Relaxed structures from a DFT study of CH2C(C)CH2 adsorbed on Al-terminated Ni2Al3(10-11)

They can include metastable forms and reference structures, such as a clean host or a free molecule. Learned potentials proposed many of the starting structures, and made any amorphous part.

A slab (Al60C4H4Ni30), relaxed in rev-vdW-DF2 with the first 50 atoms held:
98
Lattice="11.7163 0 0 -5.5533 10.3166 0 0 0 25" pbc="T T F"
Al 5.361 1.13 6
Al 1.908 3.193 6
Al -1.546 5.256 6
Al 6.716 7.32 6
Al 3.262 9.383 6
Al 2.685 0.572 6.107
Al 8.154 1.882 6.054
Al -0.769 2.635 6.107
Al 4.7 3.946 6.054
Al 7.493 4.698 6.107
Al 1.246 6.009 6.054
Al 4.039 6.762 6.107
Al -2.208 8.072 6.054
Al 0.585 8.825 6.107
Al 6.055 10.136 6.054
Ni 9.837 0.777 7.418
Ni 6.383 2.841 7.418
Ni 2.929 4.904 7.418
Ni -0.524 6.967 7.418
Ni -3.978 9.031 7.418
Ni 7.162 0.221 7.528
Ni 3.708 2.284 7.528
Ni 0.254 4.348 7.528
Ni -3.2 6.411 7.528
Ni 5.063 8.474 7.528
Al 2.598 0.427 8.839
Al -0.856 2.49 8.839
Al 7.407 4.553 8.839
Al 3.953 6.617 8.839
Al 0.499 8.68 8.839
Al 5.391 1.179 8.892
Al 8.184 1.932 8.946
Al 1.937 3.243 8.892
Al 4.73 3.995 8.946
Al -1.517 5.306 8.892
Al 1.276 6.059 8.946
Al 6.746 7.369 8.892
Al -2.178 8.122 8.946
Al 3.292 9.433 8.892
Al 6.085 10.185 8.946
Ni 7.074 0.074 10.257
Ni 3.62 2.138 10.257
Ni 0.166 4.201 10.257
Ni -3.287 6.264 10.257
Ni 4.975 8.328 10.257
Ni 0.945 1.582 10.366
Ni 9.207 3.645 10.366
Ni 5.753 5.708 10.366
Ni 2.299 7.771 10.366
Ni -1.155 9.835 10.366
Al 8.118 1.788 11.642
Al 4.646 3.856 11.625
Al 1.194 5.922 11.643
Al -2.269 7.991 11.637
Al 2.603 0.435 11.683
Al -0.856 2.494 11.707
Al 7.422 4.566 11.694
Al 3.973 6.657 11.734
Al 0.502 8.691 11.691
Al 5.988 10.034 11.697
Al 5.415 1.217 11.773
Al 1.957 3.279 11.762
Al -1.493 5.343 11.763
Al 6.774 7.408 11.787
Al 3.299 9.474 11.812
Ni 5.637 5.515 13.143
Ni -1.25 9.656 13.149
Ni 0.855 1.421 13.162
Ni 6.457 2.917 13.246
Ni 9.087 3.486 13.182
Ni 2.181 7.593 13.202
Ni 9.92 0.826 13.305
Ni 2.965 4.954 13.265
Ni -0.507 7.055 13.259
Ni -3.93 9.153 13.255
Al 2.782 0.66 14.42
Al 8.049 1.617 14.41
Al 4.551 3.629 14.393
Al 1.065 5.751 14.419
Al -2.397 7.855 14.422
Al 0.621 8.871 14.437
Al 5.437 1.067 14.482
Al -0.756 2.706 14.451
Al 1.872 3.174 14.476
Al 7.489 4.787 14.457
Al -1.595 5.262 14.465
Al 4.007 6.67 14.508
Al 6.654 7.359 14.488
Al 3.354 9.307 14.609
Al 6.059 10.081 14.689
C 5.048 8.027 15.453
C 4.783 9.01 16.479
C 5.854 9.971 16.739
C 3.41 9.29 16.771
H 2.757 8.421 16.907
H -4.917 9.486 17.023
H 11.163 0.502 17.387
H 3.166 10.141 17.412

A slab (Al60C4H4Ni30), relaxed in rev-vdW-DF2 with the first 50 atoms held:
98
Lattice="11.7163 0 0 -5.5533 10.3166 0 0 0 25" pbc="T T F"
Al 5.361 1.13 6
Al 1.908 3.193 6
Al -1.546 5.256 6
Al 6.716 7.32 6
Al 3.262 9.383 6
Al 2.685 0.572 6.107
Al 8.154 1.882 6.054
Al -0.769 2.635 6.107
Al 4.7 3.946 6.054
Al 7.493 4.698 6.107
Al 1.246 6.009 6.054
Al 4.039 6.762 6.107
Al -2.208 8.072 6.054
Al 0.585 8.825 6.107
Al 6.055 10.136 6.054
Ni 9.837 0.777 7.418
Ni 6.383 2.841 7.418
Ni 2.929 4.904 7.418
Ni -0.524 6.967 7.418
Ni -3.978 9.031 7.418
Ni 7.162 0.221 7.528
Ni 3.708 2.284 7.528
Ni 0.254 4.348 7.528
Ni -3.2 6.411 7.528
Ni 5.063 8.474 7.528
Al 2.598 0.427 8.839
Al -0.856 2.49 8.839
Al 7.407 4.553 8.839
Al 3.953 6.617 8.839
Al 0.499 8.68 8.839
Al 5.391 1.179 8.892
Al 8.184 1.932 8.946
Al 1.937 3.243 8.892
Al 4.73 3.995 8.946
Al -1.517 5.306 8.892
Al 1.276 6.059 8.946
Al 6.746 7.369 8.892
Al -2.178 8.122 8.946
Al 3.292 9.433 8.892
Al 6.085 10.185 8.946
Ni 7.074 0.074 10.257
Ni 3.62 2.138 10.257
Ni 0.166 4.201 10.257
Ni -3.287 6.264 10.257
Ni 4.975 8.328 10.257
Ni 0.945 1.582 10.366
Ni 9.207 3.645 10.366
Ni 5.753 5.708 10.366
Ni 2.299 7.771 10.366
Ni -1.155 9.835 10.366
Al 4.659 3.857 11.628
Al 1.203 5.927 11.647
Al -2.263 7.991 11.63
Al 2.593 0.449 11.695
Al 8.124 1.77 11.698
Al -0.841 2.514 11.744
Al 7.429 4.57 11.705
Al -1.492 5.364 11.738
Al 3.976 6.656 11.729
Al 6.782 7.415 11.733
Al 0.517 8.702 11.705
Al 5.97 10.049 11.703
Al 5.411 1.221 11.766
Al 1.975 3.282 11.75
Al 3.307 9.473 11.82
Ni -1.273 9.654 13.137
Ni 0.839 1.435 13.21
Ni 9.12 3.488 13.181
Ni 2.99 4.982 13.244
Ni 5.652 5.507 13.156
Ni -0.487 7.081 13.246
Ni -3.941 9.126 13.242
Ni 9.941 0.853 13.282
Ni 6.449 2.912 13.267
Ni 2.179 7.565 13.25
Al 2.764 0.654 14.425
Al 1.927 3.182 14.432
Al 4.556 3.653 14.405
Al -1.598 5.3 14.403
Al 1.04 5.691 14.413
Al 6.616 7.358 14.399
Al -2.399 7.845 14.414
Al 5.401 1.072 14.475
Al 7.521 4.782 14.453
Al 4.074 6.7 14.528
Al 0.6 8.897 14.464
Al 8.025 1.758 14.557
Al -0.73 2.746 14.605
Al 3.335 9.201 14.568
Al 6.105 10.045 14.675
C 9.266 0.564 15.469
C 10.327 0.96 16.357
C -1.155 2.365 16.616
C 5.812 10.311 16.688
H 9.651 2.962 16.759
H 5.426 9.329 16.986
H 0.459 0.348 17.334
H -0.374 2.609 17.343
